Q: What does DFT-HSE06 give for substitutional Au in diamond (carbon) (charge -2, spin 1/2, about Cs symmetry, nucleus: C with 3 C at 1.48 to 1.49 Å and 1 Au at 1.92 Å, with the most spin)?
A: The smallest-magnitude principal value of the ¹³C hyperfine tensor is 19.5 MHz, the principal ¹³C hyperfine coupling constant of intermediate magnitude is 19.6 MHz, the A(¹³C) principal value (largest in magnitude) is 138 MHz and the part of the ¹³C hyperfine constant a<sub>iso</sub> due to core-electron spin polarization is -48.7 MHz.